crystal & space group & case & theory & remark & result \\
\hline
clean Ru(0001) surface & - & band of the N-H stretch of NH bonded to three Ru (one mode per cell) at the reacting site after the step NH2* → NH* + H* (earlier: NH2 is adsorbed alone), cell area 1.0 nm² & r2SCAN+rVV10 & such values missed their lab check in r2SCAN+rVV10; the product may have lower forms & harmonic vibrational frequency 3441 1/cm; anharmonic frequency (Morse estimate) 3272 1/cm; harmonic wavenumber ν̃ of the deuterated analogue (D instead of H) 2517 1/cm \\
hydroxylated m-HfO$_{2}$(-111) with 2.3 terminal and 2.3 bridging OH groups per nm² & - & band of the skeletal bend at C bonded to C and three F (mixed with the antisymmetric C-F stretch of CF bonded to C and two F; skeletal bend at C bonded to C and two O; the 2nd highest in wavenumber of 4 such; one mode per cell) at the reacting site after the step OH* + CF3COOH → O2CCF3* + H2O, cell area 1.3 nm² & PBEsol & such values missed their lab check in r2SCAN+rVV10; the product may have lower forms & harmonic vibrational frequency 598 1/cm \\
alpha-cristobalite SiO$_{2}$ (101) surface carrying 4.9 × 10¹⁴ single silanols/cm² & - & gain peak (mostly the O-H stretch of OH bonded to Ru) in the infrared difference spectrum (after less before, reacting groups only, field normal to the surface, 20 cm-1 line width) of the step O-Ru(C5H5)* + H2O → O-Ru(OH)* + CpH (earlier: RuCp2 binds at O-H and loses Cp as CpH), cell area 1.6 nm² & r2SCAN+rVV10 & such values missed their lab check in r2SCAN+rVV10; the product may have lower forms & harmonic vibrational frequency 3727 1/cm \\
hydroxylated α-Al$_{2}$O$_{3}$(0001) surface with 15.3 bridging OH groups per nm² & - & band of the antisymmetric C-H stretch of CH3 bonded to Al (10 modes per cell) at the reacting site after the step O-SiMe3* + Al2Me6 → O-Al2Me5* + SiMe4 (earlier: SiMe3(NMe2) binds at O-H and loses NMe2 as HNMe2), cell area 1.4 nm² & r2SCAN+rVV10 & such values missed their lab check in r2SCAN+rVV10; the product may have lower forms & harmonic freq. (intensity-weighted avg.) 3059 1/cm; anharmonic frequency (Morse estimate) 2929 1/cm; harmonic wavenumber ν̃ of the deuterated analogue (D instead of H) 2260 1/cm \\
β-Si$_{3}$N$_{4}$(0001) with NH$_{2}$ and NH coverages of 6.0 and 6.0 nm⁻² & - & band of the antisymmetric Si-N stretch of N bonded to Hf and two Si (one mode per cell) at the reacting site after the step N-H* + HfBr4 → N-HfBr3* + HBr, cell area 1.5 nm² & r2SCAN+rVV10 & such values missed their lab check in r2SCAN+rVV10; the product may have lower forms & harmonic vibrational frequency 1049 1/cm; harmonic wavenumber ν̃ of the deuterated analogue (D instead of H) 1047 1/cm \\
amorphous InGaZnO$_{4}$ with a surface OH density of 6.9 nm⁻² & - & band of the bend of OH bonded to Al and In (the higher in wavenumber of 2 such; one mode per cell) at the reacting site before the step O-AlCl2* + H2O → O-AlCl(OH)* + HCl (earlier: AlCl3 monomer binds at O-H and loses Cl as HCl), cell area 1.2 nm² & r2SCAN+rVV10 & such values missed their lab check in r2SCAN+rVV10; one small patch, and a learned potential made the glass & harmonic vibrational frequency 1212 1/cm; harmonic wavenumber ν̃ of the deuterated analogue (D instead of H) 878 1/cm \\
alpha-OSn & - & F on the O site paired with H at an interstitial site (F$_\text{O}$–H$_\text{i}$), charge +2, C1 symmetry, local vibrational mode: the highest of 3, mainly a stretch of O-H & RPBE at r2SCAN's lattice & - & harmonic wavenumber for a supercell of 72 lattice sites with single-k-point sampling 3268 1/cm \\
2H-MoS$_{2}$ & - & N on the S site paired with Nb on the Mo site (NS–NbMo), 2H polytype, at the measured lattice, charge -1, Cs symmetry, local vibrational mode: the 2nd highest of 4 & RPBE & - & harmonic frequency 561 1/cm \\
4H-SiC & P63mc & Be on Si's site next to interstitial O, 4H polytype, charge -1, Cs symmetry, local vibrational mode: the 3rd highest of 4, in a phonon gap & PBEsol at r2SCAN's lattice & its lab check passed, but had no case like this & harmonic frequency 702 1/cm \\
Ir(111) + 1/4 ML O (fcc hollows, 2×2) & - & band of the umbrella of CH3 bonded to Pt (the higher in wavenumber of 2 such; one mode per cell) at the reacting site after the step Pt(MeCp)Me3 → C9H15Pt* + H* (Pt(MeCp)Me3 dissociates at a C-H bond of the ring's methyl), cell area 1.0 nm² & r2SCAN+rVV10 & such values missed their lab check in r2SCAN+rVV10; the product may have lower forms & harmonic vibrational frequency 1278 1/cm; harmonic wavenumber ν̃ of the deuterated analogue (D instead of H) 978 1/cm \\
bare Mo(110) & - & band of the skeletal bend at B bonded to two F and Mo (the higher in wavenumber of 2 such; one mode per cell) at the reacting site before the step F* + BF2* → BF3 (earlier: BF3 dissociates at its bond to F), 1.1 nm² cell & PBEsol & such values missed their lab check in r2SCAN+rVV10 & harmonic vibrational frequency 531 1/cm \\
bixbyite In$_{2}$O$_{3}$ & - & Si on the In site paired with an O self-interstitial (Si$_\text{In}$–O$_\text{i}$), charge +2, C1 symmetry, local vibrational mode: the highest of 5, mainly a stretch of O-O & RPBE at r2SCAN's lattice & its lab check passed, but had no case like this & harmonic frequency 932 1/cm \\
hydrogen-terminated silicon (100)-(2×1) with one hydrogen atom at each end of every dimer & - & band of the bend of CH bonded to two C (the 6th highest in wavenumber of 7 such; one mode per cell) at the reacting site after the step Si-H* + CoCp2 → Si-C5H5* + CoH(C5H5), cell area 1.2 nm² & r2SCAN+rVV10 & the product may have lower forms & harmonic vibrational frequency 775 1/cm \\